Calculated properties

3R-NbSe₂, sheet, 4 layers by LDA (VWN) (remark: doubtful: the k-mesh, or the interpolation on it, may be too coarse) -> electronic density of states near the Fermi level (within about 0.2 eV) 0.881 states/eV per atom
hexagonal ordered Hf₀.₂₅Zr₀.₇₅ (P6₃/mmc, #194) by PBE -> electronic density of states near the Fermi level (within about 0.2 eV) 0.932 states/eV per atom
(112̄0) rhombohedral AgCu surface (R3̄m, #166), 6.9 Å film by WC -> electronic density of states near the Fermi level (within about 0.2 eV) 0.321 states/eV per atom
Ta3Mo3N4 (P4mm), (110) surface, 6.5 Å film by r2SCAN -> electronic density of states near the Fermi level (within about 0.2 eV) 0.551 states/eV per atom
Pd2GeSi (P21), (100) surface, 14.8 Å film by PBEsol -> electronic density of states near the Fermi level (within about 0.2 eV) 0.374 states/eV per atom
Ti3NbN4 (I4/mmm), (100) surface, 6.4 Å film by optB88-vdW -> electronic density of states near the Fermi level (within about 0.2 eV) 0.450 states/eV per atom
(100) tetragonal Ti₄CN surface (I4̄m2, #119), 6.2 Å film by PBEsol -> electronic density of states near the Fermi level (within about 0.2 eV) 0.727 states/eV per atom
(100) orthorhombic Th₂CoN₃ surface (Immm, #71), 7.0 Å film by r2SCAN -> electronic density of states near the Fermi level (within about 0.2 eV) 0.255 states/eV per atom, spin polarization near E_F -2.72 %
(001) FeB-type TiSi surface (Pnma, #62), 7.4 Å film by PBE -> electronic density of states near the Fermi level (within about 0.2 eV) 1.027 states/eV per atom
(112̄0) rhombohedral Mo₂N surface (R3̄m, #166), 4.4 Å film by LDA -> electronic density of states near the Fermi level (within about 0.2 eV) 0.788 states/eV per atom
(001) orthorhombic FeSb₂ surface (Pnnm, #58), 6.2 Å film by PBE (remark: doubtful) -> electronic density of states near the Fermi level (within about 0.2 eV) 0.902 states/eV per atom
(110) tetragonal TiCo₂Al surface (P4/mmm, #123), 6.2 Å film by PBEsol -> electronic density of states near the Fermi level (within about 0.2 eV) 0.578 states/eV per atom